Formula  Space group  Functional  Compression modulus [GPa]
tetragonal Zn₂GeTe₄  I4̄2m, no. 121  DFT-PBEsol  32